{"compound": "HgZn3S4", "space_group": "Cm", "system": "at 2 GPa", "method": "DFT-HSE06", "average volume per atom [A^3/atom]": 20.8}
{"compound": "Pb6SiO8", "space_group": "F-43m", "method": "DFT-PBEsol", "average volume per atom [A^3/atom]": 19.7}
{"compound": "α-SnS", "system": "-1.5% (001) biaxial strain", "method": "MACE-MPA-0 (machine-learned potential)", "lowest Γ-point phonon frequency excluding acoustic modes (imaginary reported as negative) [cm⁻¹]": 32.09}
{"compound": "FeCu2Al4", "space_group": "I4/mmm", "method": "PET-OMat-S (machine-learned potential)", "remark": "without LO-TO splitting", "highest phonon wavenumber at q = 0 (without LO–TO splitting) [cm⁻¹]": 378}
{"compound": "NbWRu6Si4", "space_group": "I4/mmm", "method": "DFT-r2SCAN", "compression modulus [GPa]": 284}
{"compound": "Cs2TeO4", "space_group": "I4/mmm", "method": "DFT-HSE06", "formation enthalpy [eV per atom]": -1.31}
{"compound": "ZnGeN2", "space_group": "R-3m", "method": "LDA (VWN)", "hole effective mass (harmonic mean over directions) [m_0]": 0.623}
{"compound": "SiGe", "space_group": "P-3m1", "system": "+1.5% (0001) biaxial strain", "method": "DFT-HSE06", "average volume per atom [A^3/atom]": 21.9}
{"compound": "Mn2Al2SiGe", "space_group": "Imma", "method": "SevenNet-l3i5 (machine-learned potential)", "polycrystalline transverse sound velocity [km s⁻¹]": 2.761, "θD^el [K]": 380.8}
{"compound": "Fr2CsI3Cl6", "space_group": "C2/m", "method": "DFT-r2SCAN", "formation enthalpy [eV per atom]": -1.36}
{"compound": "WO3", "space_group": "P-421m", "system": "-1.5% (001) biaxial strain", "method": "WC", "E_strain [meV/atom]": 6.240, "half-trace of the in-plane stress tensor (compression negative) [GPa]": -4.126}
{"compound": "Bi2Te3-type In2Te3", "system": "-2.4% [0001] uniaxial strain", "method": "HSEsol", "density of states within about 0.2 eV of the Fermi energy [states/eV per atom]": 0.174}